1. ZnZr8N4 in I4/m: DFT-r2SCAN Re ε<sub>r</sub> at 633 nm wavelength 0.29, imaginary dielectric function ε<sub>2</sub>(633 nm) 19
2. orthorhombic Fe<sub>3</sub>Ge in Pmmn, No. 59: DFT-r2SCAN Re ε<sub>r</sub> at 633 nm wavelength -2.2, imaginary dielectric function ε<sub>2</sub>(633 nm) 19